Calculated properties

According to PBEsol, V2WSi6 (C222) has a θ_D^el of 701.2 K.
According to GLLB-SC, ZnHfN2 (No. 166) has a hole effective mass (harmonic mean over directions) of 0.575 m0.